Simulation summary

According to transition-state theory on rev-vdW-DF2//r2SCAN+rVV10, the reaction C8H11O2Si* + H2O → C8H12O3Si + H* at a full inhibitor layer of trimethoxy(phenyl)silane (bound by SiPh(OMe)3 + H* → SiC8H11O2* + CH4O; 2.5 per nm²) on a-HfO2 with a surface OH coverage of 6.7 per nm² (1.19 nm² periodic slab, gas held at 10 Pa) (remark: r2SCAN+rVV10 missed its lab check on layers' densities and losses; a higher saddle may lie on the way; one patch of a glass that a learned potential made; the loss may only thin the layer; with estimated vibrations) has a log10 of the net rate per site in s⁻¹ at 150 °C, for this reaction in the absence of competing ones of -7.4, a log10 of the net rate per site in s⁻¹ at 250 °C, for this reaction in the absence of competing ones of -5.4, a log10 of the net rate per site in s⁻¹ at 350 °C, for this reaction in the absence of competing ones of -4.0 and a log10 of the net rate per site in s⁻¹ at 450 °C, for this reaction in the absence of competing ones of -2.9.